With r2SCAN meta-GGA, we obtain for O2Sc2Se (No. 164) a density of 4.66 g/cm³, an energy above competing phases of 11 meV/atom and a cohesive energy of 6.46 eV/atom.
With r2SCAN meta-GGA, we obtain for lithium perrhenate (No. 227) a density of 5.24 g/cm³ and a cohesive energy of 5.36 eV/atom. Experimentally, LiReO4 (phase not stated) has a density of 4.61 g/cm³.
Calculations on BeSb2 (No. 164) with r2SCAN+rVV10 yield a density of 5.43 g/cm³, an energy above competing phases of 108 meV/atom, a cohesive energy of 3.05 eV/atom and a states at Fermi level of 0.16 per eV per atom.
Calculations on SrAg3Bi2 (P-3m1) with r2SCAN meta-GGA yield a density of 8.74 g/cm³, an energy above competing phases of 107 meV/atom, a cohesive energy of 2.75 eV/atom and a states at Fermi level of 0.51 per eV per atom.
Calculations on CuNa2P (No. 63) with r2SCAN+rVV10 yield a density of 3.05 g/cm³, an energy above competing phases of -39 meV/atom and a cohesive energy of 2.94 eV/atom.
With r2SCAN meta-GGA, we obtain for Mg13O36Te6Zn5 (No. 1) a density of 4.96 g/cm³, an energy above competing phases of 12 meV/atom and a cohesive energy of 4.51 eV/atom.
Calculations on AlHoLiSm (No. 216) with r2SCAN meta-GGA yield a density of 5.86 g/cm³, an energy above competing phases of 6 meV/atom and a states at Fermi level of 0.69 per eV per atom.
Calculations on CdI2-type magnesium iodide with r2SCAN+rVV10 yield a density of 4.49 g/cm³, an energy above competing phases of -654 meV/atom and a cohesive energy of 2.80 eV/atom. Experiment gives it a density of 4.43 g/cm³ (hexagonal) and a cohesive energy of 2.52 eV per atom (heats of formation).